First-principles data

## Y3InO6 in R-3
r²SCAN results
average volume per atom: 14.5 Å^3/atom

## ScNbN2 in P63/mmc
r²SCAN results
formation energy per atom: -1.87 eV per atom

## Au8Zn2Sb in C2/m
r²SCAN results
formation energy per atom: -0.06 eV per atom

## La2Bi in I4/mmm
r²SCAN results
maximum local magnetic moment: 0.28 μ_B
net magnetization: 0.11 T
absolute value of the spin polarization at E_F: 14 %
energy advantage of parallel spin alignment over the best alternative arrangement: 6 meV per magnetic atom

## Er2Os in Pnma, (100) surface
r²SCAN results
workfunction: 2.97 eV

## U5O4S5 in I4/mmm
GGA-PBEsol results
theoretical density: 9.95 g/cc
E_hull (compound itself excluded from the hull): 40 meV per atom
total DOS at the Fermi energy: 1.91 per eV per atom

## Sr16Mn8O29 in P1, neutral vacant Mn site (Va_Mn), Mn-rich
r²SCAN+U results
energy of formation: 5.55 eV

## Bi3SiS6 in P-1
G₀W₀@r²SCAN results
calculated G0W0 band gap: 1.63 eV

## Sc5Mo2 in I4/mmm
GGA-PBEsol results
formation energy per atom: 0.03 eV per atom

## BaCaFeF7 (12-1) surface in P21/c
r²SCAN+U results
valence band maximum below the vacuum level: 7.95 eV

## ScZr2N3 (103) surface in Immm
r²SCAN results
remark: on (103), N next to Zr, H to N
DFT-r2SCAN energy of side-by-side NH3 dissociation products: -0.30 eV

## NdZrSb in I4/mmm
r²SCAN+rVV10 results
remark: 4f moments left out; the magnetic order is undecided
maximum local magnetic moment: 0.14 μ_B
net magnetization: 0.06 T
absolute value of the spin polarization at E_F: 24 %

## Zr3Te in I-4
r²SCAN results
degree of elongation of the equilibrium particle shape: 1
equilibrium crystal shape (ECS) flatness: 1.13
dominant facet family's share of the equilibrium crystal shape (ECS) area: 28 %
mean surface energy of the equilibrium morphology: 1.348 J/m²
E_form (5 nm NP): -0.337 eV per atom
ECS sphericity: 0.97

## Mn3Co2 in P4132
r²SCAN results
incompressibility: 118 GPa

## In7TiAs8S32 in I-4
r²SCAN+rVV10 results
elastic shear modulus: 11 GPa
E-modulus: 29 GPa

## Ti6Ge5 (010) surface in Ibam
r²SCAN+rVV10 results
workfunction: 4.51 eV

## LiBSe2 in I-42d
r²SCAN results
average volume per atom: 17.8 Å^3/atom

## Cd4TeSe3 in P-43m, Li at an interstitial site (Li_i)
r²SCAN+rVV10 results
V(host + one Li atom) − V(host): 15.8 Å3
difference in total cell magnetic moment (with minus without one interstitial Li atom): 0.00 μ_B

## hexagonal antiperovskite Ba3SbN in P63/mmc, O on N's site
a hydrogen-like model (on r²SCAN+rVV10's band mass) results
remark: a hydrogen-like estimate
HSE06-calculated depth ΔE of the deepest defect level from the closer of E_c and E_v: 0.01 eV
dopant donor level below the CBM (HSE06): 0.01 eV

## Ga2S3 in R-3m, (0001) surface
r²SCAN+rVV10 results
valence band maximum below the vacuum level: 6.87 eV

## Y3Ni4As4 in Immm
r²SCAN results
incompressibility: 122 GPa

## Al6Zr24N13 in Amm2, no spin
r²SCAN results
calculated band-gap energy: 0.00 eV

## Zr2GeN (21-30) surface in P63/mmc
GGA-PBEsol results
surface energy: 1.79 J/m²

## α-silver antimony disulfide (101) surface in C2/c
r²SCAN results
surface energy: 0.24 J/m²